Calculated properties

[PET-OMat-S (machine-learned potential)] (110) Cs2Zn2STe2 surface (#12), film 8.2 angstroms in thickness: surface energy = 0.12 J/m2